DFT results

When one impact of a neutral 25 eV Xe atom on initially bare Si(100), with buckled dimers (p(2×2)), after adding 10.2 Cl per nm² (incident along the normal, aimed at a point 0.1 Å from the highest Si atom, on a line that passes 1.85 Å from Cl 1.0 Å above the top and 0.10 Å from Si at the top, slab at 0 K, at the moment of the greatest force on the projectile) is calculated with DFT-r2SCAN (remark: not checked against measurements; one trajectory, not a mean), the potential energy (relative to the slab at rest and the projectile far away) is 9.96 eV.
We ran RPBE on r2SCAN geometries on one impact of a neutral 25 eV Br atom on fluorinated (-111) facet of m-HfO2 carrying 18.3 F per nm² (normal incidence, impact parameter 1.14 Å to F (1.0 Å above the top) and 1.30 Å to Hf (0.5 Å below the top), slab at 0 K, at the instant of peak force on the projectile) (remark: not checked against measurements; one trajectory, not a mean) and found that its potential energy (relative to the slab at rest and the projectile far away) is 12.42 eV.
We ran PBEsol on r2SCAN geometries on one impact of a neutral 25 eV Xe atom on Mo(110), with half a layer of O in threefold hollows (2×1) (incident along the normal, aimed at a point 0.1 Å from the highest Mo atom, on a line that passes 1.77 Å from O 1.1 Å above the top and 1.78 Å from O 1.1 Å above the top, slab at 0 K, at the moment of the greatest force on the projectile) (remark: not checked against measurements; one trajectory, not a mean) and found that its potential energy (relative to the slab at rest and the projectile far away) is 11.88 eV.
We ran r2SCAN+rVV10 on r2SCAN geometries on one impact of a neutral 15 eV Ar atom on W(110) with 14.2 nm⁻² of F added to the clean surface (incident along the normal, on a line that passes 1.68 Å from F 1.6 Å above the top and 1.37 Å from F 1.3 Å above the top, slab at 0 K, at the moment of the greatest force on the projectile) (remark: not checked against measurements; one trajectory, not a mean) and found that its potential energy (relative to the slab at rest and the projectile far away) is 8.65 eV.